First-principles data

With r2SCAN, we obtain for γ-TiH in P42/mmc (+2.4% biaxial strain in the (001) plane) a lowest zone-centre optic mode frequency (negative when imaginary) of 202.0 cm-1.
Calculations on Sc<sub>3</sub>InAlN<sub>5</sub> in Cm with r2SCAN yield a cell parameter a of 10.49 Å, a b lattice parameter of 3.155 Å, a lattice parameter c of 7.700 Å, a calculated density of 5.185 g cm⁻³, a mean NN distance of 2.172 Å and a cell angle beta (conventional cell) of 119.4 °.
Calculations on Ba3MgV2O9 in P-3m1 with PBE+U yield a formation energy from the elements of -2.92 eV per atom.
With PBEsol+D3(BJ), we obtain for Zn<sub>3</sub>S<sub>2</sub>Se in Cm a calculated lowest direct bandgap of 1.597 eV.
Calculations on tetragonal ZrO<sub>2</sub> (under biaxial strain of +3% in the (110) plane) with PBE yield a lowest zone-centre optic mode frequency (negative when imaginary) of 23.83 cm-1, a direction-averaged optical dielectric constant of 5.427 and a long-wavelength index of refraction (isotropic average) of 2.330. As measured, ZrO2 (tetragonal, P42/nmc) has a refractive index of 2.05 (film, visible region, approximate). As measured, unstrained ZrO2 (tetragonal, P42/nmc) has an electronic permittivity of 4.9 (orientation average).
Calculations on HfNi<sub>2</sub>Si<sub>2</sub> in I4/mmm with RPBE yield a D(E) averaged from about 0.2 eV below to about 0.2 eV above E<sub>F</sub> of 0.541 states/eV per atom.
With PET-OMAD-S (machine-learned potential), we obtain for InGa<sub>3</sub>Al<sub>2</sub>N<sub>6</sub> in P3m1 (under biaxial strain of +2.25% in the (0001) plane) a strain-induced change in total energy of 13.01 meV per atom and a mean in-plane normal stress in the tension-positive convention of 7.604 GPa.
Calculations on ordered Ge<sub>0.125</sub>Si<sub>0.875</sub> in R3 (under biaxial strain of -1% in the (0001) plane) with GFN1-xTB (tight binding) yield a D(E) averaged from about 0.2 eV below to about 0.2 eV above E<sub>F</sub> of 0.131 states/eV per atom, a strain-induced change in total energy of 1.891 meV per atom and a mean in-plane normal stress in the tension-positive convention of -1.395 GPa.